Simulation summary

According to r2SCAN+rVV10 shifted to the HSE06 gap, C₅H₆CoO₄ in #13 has a direct optical absorption onset E_onset at 1 μm⁻¹ of 5.19 eV, a theoretical absorption threshold measured from the band-gap energy of 0.05 eV, a direct optical absorption onset E_onset at 10 μm⁻¹ of 5.75 eV, an α at 589 nm (direct transitions only) of 0.00 per μm and a limiting efficiency of a 0.5-micrometre-thick solar cell based on the direct absorption spectrum of 0.0 %.